Simulation summary

Task: estimate the transition-state theory on r2SCAN+rVV10 result for the reaction HfCl4 → HfCl3* + Cl* at a full inhibitor layer of 1-hexyne (bound by BuCCH → C6H9* + ½ H2; 6.3 per nm²), less one molecule per cell, on Ru (0001), bare (1.57 nm² cell, gas at 10 Pa) (remark: not checked against measurements; from a constrained structure, not a true saddle; the product can fall back, so it assumes a further step that takes 1 s; the top may be a constrained point on the way into the layer; with estimated vibrations).
Answer: log10 of the net rate per site in s⁻¹, ignoring competing reactions (150 °C) -22.7, log10 of the net rate per site in s⁻¹, ignoring competing reactions (250 °C) -20.9 and log10 of the net rate per site in s⁻¹, ignoring competing reactions (350 °C) -19.6

Task: estimate the transition-state theory on rev-vdW-DF2//r2SCAN+rVV10 result for the reaction SiMe3(NHSiMe3) → C6H18NSi2* + H* (by C-H scission; SiMe3(NHSiMe3) = hexamethyldisilazane) on W (110), bare (1.13 nm² cell, gas at 10 Pa) (remark: this method missed its lab check on sticking probabilities; assumes that the H is carried off).
Answer: log10 of the net rate per site in s⁻¹, ignoring competing reactions (150 °C) 3.6, log10 of the net rate per site in s⁻¹, ignoring competing reactions (250 °C) 2.4, log10 of the net rate per site in s⁻¹, ignoring competing reactions (350 °C) 1.5 and log10 of the net rate per site in s⁻¹, ignoring competing reactions (450 °C) 0.9

Task: estimate the transition-state theory on optB88-vdW//r2SCAN+rVV10 result for the reaction OH* + BuPO3H2 → O2P(OH)Bu* + H2O (BuPO3H2 = butylphosphonic acid) on amorphous HfO2 surface bearing 6.7 OH groups per nm² (1.19 nm² cell, gas at 10 Pa) (remark: r2SCAN+rVV10 missed its lab check on sticking probabilities; a higher saddle may lie on the way; a lower path may exist; one patch of a glass that a learned potential made; with estimated vibrations).
Answer: log10 of the net rate per site in s⁻¹, ignoring competing reactions (150 °C) 4.3, log10 of the net rate per site in s⁻¹, ignoring competing reactions (250 °C) 4.3, log10 of the net rate per site in s⁻¹, ignoring competing reactions (350 °C) 4.3 and log10 of the net rate per site in s⁻¹, ignoring competing reactions (450 °C) 4.2

Q: What does transition-state theory on optB88-vdW//r2SCAN+rVV10 give for the reaction [C4H11O2Si]* + Ru(tmm)(CO)3 → [C4H11O2Si]Ru(tmm)(CO)2* + CO (Ru(tmm)(CO)3 = tricarbonyl(trimethylenemethane)ruthenium) at a full inhibitor layer of butyltrihydroxysilane (bound by Si(nBu)(OH)3 + H* → SiC4H11O2* + H2O; 2.8 per nm²) on amorphous SiO2 surface bearing 4.1 OH groups per nm² (1.45 nm² cell, gas at 10 Pa) (remark: not checked against measurements; an unconfirmed saddle; one patch of a glass that a learned potential made; the separated products may be too high; the slab has a lower form; with estimated vibrations)?
A: The log10 of the net rate per site in s⁻¹, ignoring competing reactions (150 °C) is -10.2, the log10 of the net rate per site in s⁻¹, ignoring competing reactions (250 °C) is -8.6 and the log10 of the net rate per site in s⁻¹, ignoring competing reactions (350 °C) is -7.5.

Task: estimate the transition-state theory on r2SCAN+rVV10 result for the reaction O-H* + WF6 → O-WF5* + HF on Cu native-oxide surrogate, Cu2O(100) with 5.6 bridging OH per square nanometer (1.43 nm² cell, gas at 10 Pa) (remark: this method missed its lab check on sticking probabilities).
Answer: log10 of the net rate per site in s⁻¹, ignoring competing reactions (150 °C) 2.5, log10 of the net rate per site in s⁻¹, ignoring competing reactions (250 °C) 2.0, log10 of the net rate per site in s⁻¹, ignoring competing reactions (350 °C) 1.7 and log10 of the net rate per site in s⁻¹, ignoring competing reactions (450 °C) 1.5

Q: What does transition-state theory on rev-vdW-DF2//r2SCAN+rVV10 give for the reaction Ru(EtCp)2 → C14H17Ru* + H* (by C-H scission; Ru(EtCp)2 = bis(ethylcyclopentadienyl)ruthenium) on Cu (111), bare (0.88 nm² cell, gas at 10 Pa) (remark: this method missed its lab check on sticking probabilities; assumes that the H is carried off; crowded by its periodic images; with estimated vibrations)?
A: The log10 of the net rate per site in s⁻¹, ignoring competing reactions (150 °C) is -2.8, the log10 of the net rate per site in s⁻¹, ignoring competing reactions (250 °C) is -2.4, the log10 of the net rate per site in s⁻¹, ignoring competing reactions (350 °C) is -2.1 and the log10 of the net rate per site in s⁻¹, ignoring competing reactions (450 °C) is -1.8.

Task: estimate the transition-state theory on r2SCAN+rVV10 result for the reaction [C4H9S]* + Mo(NtBu)2(NMe2)2 → NMe2* + [C4H9S]Mo(NtBu)2(NMe2) (Mo(NtBu)2(NMe2)2 = bis(tert-butylimido)bis(dimethylamido)molybdenum) at a full inhibitor layer of butanethiol (bound by BuSH → C4H9S* + ½ H2; 5.9 per nm²) on Mo (110), bare (1.54 nm² cell, gas at 10 Pa) (remark: not checked against measurements; a surface atom is drawn up, over an unknown barrier; an inhibitor lifts off the surface, over an unknown barrier; from a constrained structure, not a true saddle; the final products' energy is unknown; with estimated vibrations).
Answer: log10 of the net rate per site in s⁻¹, ignoring competing reactions (150 °C) -98.5, log10 of the net rate per site in s⁻¹, ignoring competing reactions (250 °C) -80.9 and log10 of the net rate per site in s⁻¹, ignoring competing reactions (350 °C) -68.9

Q: What does transition-state theory on r2SCAN+rVV10 give for the reaction [C4H9O3P]H* + MoOCl4 → [C4H9O3P]MoOCl3* + HCl at a full inhibitor layer of butylphosphonic acid (bound by BuPO3H2 + OH* → PC4H10O3* + H2O; 5.4 per nm²), less one molecule per cell, on amorphous Al2O3 surface bearing 7.2 OH groups per nm² (1.11 nm² cell, gas at 10 Pa) (remark: not checked against measurements; a chelated product may be lower; one patch of a glass that a learned potential made; the reference layer relaxed to a lower form; the slab has a lower form; with estimated vibrations)?
A: The log10 of the net rate per site in s⁻¹, ignoring competing reactions (250 °C) is -3.1, the log10 of the net rate per site in s⁻¹, ignoring competing reactions (400 °C) is -2.6 and the log10 of the net rate per site in s⁻¹, ignoring competing reactions (550 °C) is -2.2.

Task: estimate the transition-state theory on HSE06-D3(BJ)//r2SCAN+rVV10 result for the reaction HfCl4 → HfCl4 (which only trades Cl with the surface, and is left with no bond to it) on Cl-terminated Si(100)-(2×1), one Cl per surface dimer atom (1.18 nm² cell, gas at 10 Pa) (remark: r2SCAN+rVV10 missed its lab check on sticking probabilities; a product has no bond to the surface, and might desorb; the product can fall back, so it assumes a further step that takes 1 s).
Answer: log10 of the net rate per site in s⁻¹, ignoring competing reactions (150 °C) -8.2, log10 of the net rate per site in s⁻¹, ignoring competing reactions (250 °C) -9.0, log10 of the net rate per site in s⁻¹, ignoring competing reactions (350 °C) -9.5 and log10 of the net rate per site in s⁻¹, ignoring competing reactions (450 °C) -9.8

Task: estimate the transition-state theory on optB88-vdW//r2SCAN+rVV10 result for the reaction O-H* + Hf(MeCp)2Me(OMe) → O-Hf(MeCp)2Me* + MeOH (Hf(MeCp)2Me(OMe) = methoxo(methyl)bis(methylcyclopentadienyl)hafnium) on amorphous TiO2 with 4.1 OH per nm² (1.46 nm² cell, gas at 10 Pa) (remark: r2SCAN+rVV10 missed its lab check on sticking probabilities; one patch of a glass that a learned potential made; with estimated vibrations).
Answer: log10 of the net rate per site in s⁻¹, ignoring competing reactions (150 °C) 4.1, log10 of the net rate per site in s⁻¹, ignoring competing reactions (250 °C) 4.1, log10 of the net rate per site in s⁻¹, ignoring competing reactions (350 °C) 4.0 and log10 of the net rate per site in s⁻¹, ignoring competing reactions (450 °C) 4.0

Q: What does transition-state theory on r2SCAN+rVV10 give for the reaction MoF6 → MoF5* + F* at a full inhibitor layer of acetylacetone (enol) (bound by Hacac → C5H7O2* + ½ H2; 3.4 per nm²) on clean TiN(100) (1.78 nm² cell, gas at 10 Pa) (remark: not checked against measurements; a product has no bond to the surface, and might desorb; each molecule is taken to wait as the bound ion; from a constrained structure, not a true saddle; its electronic state is in doubt; the adsorbed precursor is ionized, so this holds only at about one per cell; the product can fall back, so it assumes a further step that takes 1 s; the top may be a constrained point on the way into the layer; with estimated vibrations)?
A: The log10 of the net rate per site in s⁻¹, ignoring competing reactions (250 °C) is -2.0, the log10 of the net rate per site in s⁻¹, ignoring competing reactions (400 °C) is 1.1 and the log10 of the net rate per site in s⁻¹, ignoring competing reactions (550 °C) is 1.6.

Task: estimate the transition-state theory on r2SCAN+rVV10 result for the reaction BuSH → SBu* + H* (by S-H scission; BuSH = butanethiol) on bare Pnma-NiSi(010) (b < a, c) (1.13 nm² cell, gas at 10 Pa) (remark: this method missed its lab check on sticking probabilities; assumes that the H is carried off; the slab has a lower form).
Answer: log10 of the net rate per site in s⁻¹, ignoring competing reactions (150 °C) 4.4, log10 of the net rate per site in s⁻¹, ignoring competing reactions (250 °C) 4.4, log10 of the net rate per site in s⁻¹, ignoring competing reactions (350 °C) 4.3 and log10 of the net rate per site in s⁻¹, ignoring competing reactions (450 °C) 4.3